Simulation summary

- O vacancy near the interface of SiO2 deposited on the polar faces of Al0.25Ga0.75N, 4.1 Å into the amorphous SiO2 from interface 2, the N face, (000-1), of Al0.25Ga0.75N against SiO2, at a site bonded to 2 Si: TASK (remark: one site in one model; the same calculation in HSE06 missed its lab check) +2/0 CTL relative to the Al0.25Ga0.75N VBM 0.89 eV
- C interstitial near the nitrided SiO2–4H-SiC(11-20) interface, 0.1 Å into the amorphous SiO2 from interface 2, bonded to 1 H + 1 N + 1 Si at charge +2, bonded to 1 O + 2 Si at charge -2: TASK (remark: one site in one model; shallow levels aren't counted; the defect moves or rebonds away from this site) stable charge state across the 4H-SiC band gap 0.00 e
- single Ge adatom on the Pd(111) surface: PBEsol adatom–Pd bond length (shortest) at the most stable site 2.37 Å, adatom height at the lowest-energy site, relative to the outermost atom of the clean surface 1.75 Å, Bader partial charge at the energetically preferred site 0.56 e, adatom local spin magnetic moment, magnitude, by Hirshfeld analysis at the energetically most favorable site 0.00 Bohr magnetons, ΔE_hcp-fcc -0.048 eV
- m-hafnium(IV) oxide, (N_O + Sn_Hf) complex, charge +2, spin 1/2, on the O site with 3 Hf at a mean 2.08 Å, about C1 symmetry, nucleus: Hf with 7 O at 2.03 to 2.25 Å, 3.08 Å from the atom with the most spin: r2SCAN on HSE06 geometries (remark: the isotropic part lacks core polarization) A_iso(¹⁷⁷Hf) 26.6 MHz, axial part (A∥ − A_iso)/2 of the ¹⁷⁷Hf hyperfine tensor 2.61 MHz
- Si on Hf's site near the interface of amorphous HfO2 on amorphous InGaZn4O7, 1.0 Å into the amorphous HfO2 from interface 1, at a site bonded to 7 O: r2SCAN (remark: one site in one model; shallow levels aren't counted; includes a wider rearrangement of the stack) Fermi-level-independent charge state in the band gap of amorphous InGaZn4O7 0.00 e
- Ru(0001), with a quarter layer of O in hcp hollows (2×2), C atom (bonded to 3 H and N; C-N 1.47 Å; one of 3 alike) of intact adsorbed Hf(NEtMe)4, coverage 0.57 per nm²: r2SCAN on r2SCAN+rVV10 geometries Bader effective charge of carbon in the ground state 0.28 e, net Bader charge of the core-ionized carbon atom, core-hole charge included -0.80 e, Bader electron gain ΔN of the adsorbate in response to core ionization (overestimates the transferred charge) 0.45, max–min spread in initial-state C 1s chemical shifts among like atoms 0.17 eV
- hydroxylated α-Al2O3(0001), with 15.3 bridging OH per nm², surface O atom (bonded to H and 2 Al, and to Al of the adsorbate; level with the adsorbate-free surface's top heavy atom; one of 2 alike) beside the adsorbed product of the step O-H* + Al(OiPr)3 → O-Al(OiPr)2* + iPrOH, coverage 0.73 per nm²: r2SCAN+rVV10 (remark: the product may have lower forms) bond length d(O-H) 0.97 Å, O-Al bond length (min) 1.86 Å, longest O-Al bond distance 2.10 Å, O–Al bond length to the adsorbate 2.00 Å
- GaF3(01-12) surface with one added formula unit of GaF3, ligand transfer F* + AlCl(CH3)2 → CH3* + AlFCl(CH3), which hands CH3 to the added Ga atom (originally bonded to 6 F), 2.01 nm² cell: transition-state theory on rev-vdW-DF2//r2SCAN+rVV10 (remark: r2SCAN+rVV10 missed its lab check on barriers; a higher saddle may lie on the way; a lower path may exist; the barrier may be largely the molecule's release from another site) log10 k_ads→TS (s⁻¹) at 150 °C, adsorbed state as reactant -6.7, log10 k_ads→TS (s⁻¹) at 250 °C, adsorbed state as reactant -3.0, log10 k_ads→TS (s⁻¹) at 350 °C, adsorbed state as reactant -0.5
- aqueous GaCl2(H2O)-PH2 + HCl reaction (Ga–P cleavage, GaP cluster model), 3 further explicit waters, etchant at 1 mol/L, its parts already together, a path on which the metal first binds the new group: ωB97M-V/SMD//B3LYP-D4 (remark: this method missed its lab check; includes the metal's uptake of water; the metal may hold too few waters) electronic energy of the first intermediate relative to the separated reactants (with the bond whole and no new group other than water on the metal) -66.7 kJ/mol
- Nb3 cluster on Mo(110), lowest flat-lying form: r2SCAN+rVV10 minimum intra-cluster Nb-Nb bond length 2.74 Å, closest contact with a surface Mo atom 2.50 Å, Q_Bader of the cluster 0.70 e, net spin magnetization of the cluster by Hirshfeld partitioning 0.0 Bohr magnetons, adhesion energy relative to the free cluster frozen in its supported geometry (positive = bound) 14.09 eV
- hydrogen interstitial (H_i) in amorphous InGaZnO4, 168-atom sample no. 8: HISS + transition-state theory with r2SCAN prefactors (remark: a learned potential made the glass; the activation energy is too high, to judge by measurements; corrected for the glass's own relaxation) log10 of the pre-exponential factor of the diffusion coefficient in cm²/s, q = +1, from 100 to 400 °C -2.0
- bare anatase TiO2(101), reaction Ti(OiPr)4 → Ti(OiPr)3* + OiPr* (dissociative adsorption), 1.16 nm² cell: RPBE//r2SCAN+rVV10 (remark: r2SCAN+rVV10 missed its lab check on barriers; a higher saddle may lie on the way; crowded by its periodic images; the saddle covers only a later part of the step) activation energy with respect to the adsorbed reactant 0.12 eV, transition state energy with respect to the isolated reactants 1.05 eV, ΔE‡_overall, largest rise from any state to a subsequent one 1.05 eV
- neutral Si–N hydrolysis of SiF3-NHSi(NH2)3 (Si3N4 cluster model) in water, 3 further explicit waters, in pure water, associative path: PBE0-D3(BJ)/SMD//B3LYP-D4 (remark: this method missed its lab check; the vibrations don't confirm a saddle) Gibbs free energy change at 25 °C from the separated reactants to transition state 1 (Si-O bond-forming step) 17.6 kJ mol⁻¹
- partially F-exchanged Cl–Si(100)-(2×1), one Cl per dimer atom before 3.4 exchanges of Cl for F per nm², one impact of a neutral 25 eV Ar atom, incident along the normal, aimed at a point 0.1 Å from the highest Si atom, on a line that passes 0.58 Å from F 1.5 Å above the top and 0.10 Å from Si at the top, slab at 0 K, depths below the host's highest atom, negative above it: r2SCAN molecular dynamics (remark: one trajectory, not a mean) depth of the impinging particle after 43.3 fs of simulation time -1.64 Å, depth of the impinging particle after 63.8 fs of simulation time -1.08 Å, depth of the impinging particle after 144.5 fs of simulation time -1.16 Å, depth of the impinging particle after 210.5 fs of simulation time -2.37 Å, depth of the impinging particle after 240.5 fs of simulation time -2.96 Å, depth of the impinging particle after 301 fs of simulation time -4.16 Å
- a-SiO2/a-InGaZnO4 stack, interstitial O (charge +1; spin moment 1 μB; 2.7 Å into the amorphous InGaZnO4 from the interface; nearest its centre are O at 0.0 Å, O at 1.3 Å and In at 2.4 Å) in a stack: PBEsol on HSE06 geometries (remark: atoms' shifts narrowly missed their lab check; one small model of the interface; includes a wider rearrangement of the stack) initial-state shift in the 2p binding energy of one zinc atom caused by the defect centered 3.3 Å away 0.04 eV, initial-state shift in the 1s binding energy of one oxygen atom caused by the defect centered 3.3 Å away 0.05 eV, initial-state shift in the 1s binding energy of one oxygen atom caused by the defect centered 3.4 Å away 0.31 eV, initial-state shift in the 1s binding energy of one oxygen atom caused by the defect centered 3.6 Å away 0.26 eV
- 4H-carborundum, (C_Si + Mg_Si) complex, 4H polytype, charge 0, spin 1, on the hexagonal site of Si and the quasi-cubic site of Si, about C1 symmetry, nucleus: Mg with 4 C at 2.09 to 2.21 Å, part of the defect, 3.12 Å from the atom with the most spin: PBEsol on HSE06 geometries (remark: the ground state is unsure) ²⁵Mg nuclear quadrupole coupling constant -7.90 MHz, Voronoi spin population of the atom 0.048 electrons
- gas-phase dissociative ionization e⁻ + FeCpMe(CO)2 → FeCpMe(CO) + CO⁺ + 2 e⁻: r2SCAN-D4//ωB97X-D3(BJ) (remark: not checked against measurements) thermochemical threshold Eth(0 K) 15.68 eV
- hydroxylated α-cristobalite SiO2(101) (single silanols, 4.9 OH/nm²), band of the bend of OH bonded to Si (the higher in wavenumber of 2 such; one mode per cell) at the reacting site after the step O-SiMe3* + ZnEt2 → O-ZnEt* + SiMe3Et (earlier: SiMe3(NMe2) binds at O-H and loses NMe2 as HNMe2), 1.6 nm² cell: rev-vdW-DF2 (remark: such values missed their lab check in r2SCAN+rVV10; the product may have lower forms) ω_harm 973 1/cm
- F transfer to the surface (NbF5* → NbF4* + F*) on the Si-terminated NbSi2(10-12) slab with a preadsorbed I layer of 5.2 atoms nm⁻², 1.53 nm² cell: optB88-vdW//rev-vdW-DF2 (remark: the same calculation in rev-vdW-DF2 missed its lab check on clean surfaces' barriers; the saddle is mainly another motion than the bond's breaking) activation energy (Ea) relative to the adsorbed reactant state 0.41 eV
- non-crystalline In–Ga–Zn oxide with [In]:[Ga]:[Zn] = 2:1:1, O atom (bonded to 1 In and 2 Ga; to 1 In, 2 Ga and 1 Zn without the defect; 2.08 Å from the defect) at an O vacancy (charge 0; the missing O was bonded to 2 In, 1 Ga and 1 Zn; nearest metals Ga at 2.2 Å, Zn at 2.2 Å, In at 2.3 Å, In at 2.6 Å and In at 3.0 Å): HSE06 on r2SCAN geometries (remark: such values missed their lab check; a learned potential made the glass; includes a lasting rearrangement of the glass) ¹⁷O C_Q 3.70 MHz
- β-Si3N4 (10-10) surface without adsorbates, N atom (bonded to H and 2 C, and to Si of the surface) of intact adsorbed HNMe2, coverage 0.76 per nm²: r2SCAN ΔSCF on r2SCAN+rVV10 geometries (remark: not checked against measurements; a bond of the surface opens) ΔEB(N 1s) vs. gas-phase HNMe2 N bonded to H and 2 C 3.18 eV, initial-state part of the N 1s shift (relative to N bonded to H and 2 C in gaseous HNMe2) 4.72 eV, final-state (screening) part of the N 1s shift (relative to N bonded to H and 2 C in gaseous HNMe2) -1.54 eV
- amorphous SiOₓ with x = 1.75 (modelled as Si40O70), one He atom, at one cell's bottleneck, in a ring of 7 Si and 6 O atoms, centred 2.45 Å from the nearest atom of the undisturbed glass, closest contact He to O 2.52 Å: transition-state theory on r2SCAN+rVV10 (remark: not checked against measurements; the glass is a bond-switching model; uncertain by an order of magnitude or more; a real film may be far more permeable) log10 of that cell's dilute-gas permeability in mol/(m s Pa) at 25 °C -14.2, log10 of that cell's dilute-gas permeability in mol/(m s Pa) at 200 °C -13.7, log10 of that cell's dilute-gas permeability in mol/(m s Pa) at 400 °C -13.5, log10 of that cell's dilute-gas permeability in mol/(m s Pa) at 900 °C -13.2
- polar Pca2₁ HfO2 containing Pr on 6.25% of cation sites together with compensating O-site vacancies on 1.56% of O sites, stress-free, one quasi-random Hf30Pr2O63 cell, lowest unconstrained path found for polarization reversal in 32 formula units: r2SCAN+rVV10 (remark: 4f levels left out) average volume per cation in the transition-state structure 33.36 Å3, calculated band-gap energy (at the transition state) 4.03 eV
- added helium atom in amorphous Ti35Si22N43, in one cell, at the highest saddle of the easiest endless path, with nearby atoms N 1.99, Ti 1.99, N 2.03, Ti 2.30, Ti 2.43 Å away, without zero-point energy: RPBE on rescaled r2SCAN geometries (remark: not checked against measurements; the glass itself settled at a site, which makes this unsure; a most stable site has a host atom moved to another place, and a lower one may have been missed; for H in metallic glasses such barriers are mostly above the measured ones; a learned potential made the glass) activation energy for diffusion 2.05 eV
- cubic red copper oxide in Pn-3m, cubic, C_Cu center: HSE06 (remark: spin-orbit coupling matters here, and is left out) ε(1−/1+) − Ev 0.27 eV, Ec − ε(1−/1+) 1.76 eV
- a-In-Zn-O (cation ratio In:Zn = 2:1), random atom, defect-free: HSE06 ΔSCF on r2SCAN geometries (remark: not checked against measurements; a learned potential made the glass) average O 1s binding energy shift of the 10 O atoms coordinated by 3 In, with respect to the O average in the defect-free film -0.13 eV, O 1s core-level shift (CLS) from the mean O 1s binding energy of the defect-free film, averaged over the 26 sites with 3 In and 1 Zn nearest neighbours 0.01 eV, average O 1s binding energy shift of the 9 O atoms coordinated by 4 In, with respect to the O average in the defect-free film 0.19 eV, O 1s core-level shift (CLS) from the mean O 1s binding energy of the defect-free film, averaged over the 4 sites with 1 In and 3 Zn nearest neighbours 0.06 eV, avg. ΔBE(Zn 2p) (16 sites, vs. mean Zn BE of the defect-free film) -0.05 eV, shift in Zn 2p core-electron binding energy (ΔCEBE) from the Zn average of the film without defects, minimum of 16 sites -0.56 eV
- bare CoSi2(111), ending in a Si-Co-Si trilayer, ordered monolayer of the thiol C18H38S (R-SH → RS* + ½ H2, R = octadecyl), 5.47 molecules per nm², 2 per cell: r2SCAN+rVV10 on rev-vdW-DF2 geometries (remark: this kind of calculation missed its lab check; such changes were mostly too negative) ΔWF upon coating -2.21 eV
- CHCHNH2* → CHCHNH* + H* on the Al-terminated NiAl(100) surface: optB88-vdW//rev-vdW-DF2 (remark: not checked against measurements) reaction energy with each species adsorbed separately -0.45 eV
- non-crystalline In–Ga–Zn oxide with [In]:[Ga]:[Zn] = 3:1:2, O atom (bonded to 2 In and 2 Zn; 3.23 Å from the defect) at interstitial H (charge +1; as a hydroxyl; nearest metals In at 2.4 Å, In at 2.4 Å, Ga at 2.4 Å, Zn at 2.6 Å and Zn at 3.2 Å): r2SCAN (remark: such values missed their lab check; a learned potential made the glass) ¹⁷O C_Q -2.21 MHz, η (EFG) 0.52
- gas-phase dissociative electron attachment e⁻ + GaMe2(iPr-amd) → GaMe(iPr-amd)⁻ + CH3, iPr-amd: N,N'-diisopropylacetamidinato: r2SCAN-D4//ωB97X-D3(BJ) (remark: not checked against measurements) thermochemical threshold Eth(0 K) 2.25 eV
- bare Ir(111), ordered monolayer of the thiol C7H8S (R-SH → RS* + ½ H2, R = benzyl), 4.49 molecules per nm², 2 per cell: r2SCAN+rVV10 on rev-vdW-DF2 geometries (remark: not checked against measurements) bare-surface work function Φ0 5.64 eV
- wurtzite gallium mononitride, (B_Ga + Be_i) complex, charge +1, spin 1/2, about Cs symmetry, nucleus: Ga with 4 N at 1.94 to 2.04 Å, 3.29 Å from the atom with the most spin: DD-PBE0 on HSE06 geometries (remark: this charge is never the stable one) ⁶⁹Ga nuclear quadrupole coupling eQV_zz/h -14.1 MHz, Voronoi spin population of the atom 0.034 electrons